Within r²SCAN, tetragonal SnO2 (P42/mnm) doped with 8.6×10²⁰ cm⁻³ W (3.12% of the Sn sites) (periodic array of neutral dopants, at the undoped r2SCAN lattice, site symmetry mmm) (remark: not checked against measurements) is found to have a mean nearest-neighbor distance of W of 1.980 Å, a shortest nearest-neighbor distance of W of 1.953 Å, a longest nearest-neighbor distance of W of 1.994 Å, a displacement of W from the lattice site of 0.00 Å, a magnetic moment per dopant of 0.99 μB and a mean nearest-neighbor distance of the replaced atom in the undoped host of 2.064 Å.

SnO2 (P42/mnm) with W on 6.25% of the Sn sites (1.7×10²¹ cm⁻³) (periodic array of neutral dopants, at the undoped r2SCAN lattice, site symmetry mmm) was studied in r²SCAN (remark: not checked against measurements), where its mean nearest-neighbor distance of W equals 2.004 Å, its shortest nearest-neighbor distance of W equals 1.975 Å, its longest nearest-neighbor distance of W equals 2.019 Å, its displacement of W from the lattice site equals 0.00 Å, its magnetic moment per dopant equals 1.5 μB and its mean nearest-neighbor distance of the replaced atom in the undoped host equals 2.064 Å.